DFT results

When KLi2AlF6 (space group P63/m) is calculated with r2SCAN, the calculated minimum vertical gap between the valence and conduction bands is 8.20 eV. We ran PBE on NdN (space group Fm-3m) and found that its density ρ is 7.62 g/cm³, its energy relative to competing phases is -928 meV per atom and its DOS at the Fermi level is 0.03 per eV per atom. Measurements on it find a density of 7.69 g/cm³ (cubic, 298 K). When CaLaNiO4 (space group P4/mmm) is calculated with r2SCAN, the mean atomic volume is 12.2 Å3/atom. We ran G0W0 with the Bethe-Salpeter equation (from r2SCAN) on Rb2Ac2SeS3 (space group P3m1) and found that its energy of the lowest-lying direct excitonic state at the G₀W₀+BSE level is 3.96 eV and its calculated exciton binding energy included in the optical gap is 0.50 eV. We ran r2SCAN on BeCO3 (beryllium carbonate) (space group P3121) and found that its density ρ is 2.64 g/cm³, its energy relative to competing phases is 32 meV per atom and its cohesive energy (E_coh) is 6.01 eV per atom. We ran r2SCAN+rVV10 on Mg5N2TeCl2 (space group I4/mmm) and found that its mean atomic volume is 17.5 Å3/atom. We ran r2SCAN+rVV10 on AlO(OH)·H2O (space group Pc) and found that its magnetization M is 0.00 μB/atom. When Ta6Nb4Os2Au3 (space group Cmmm) is calculated with r2SCAN, the magnetization M is 0.00 μB/atom.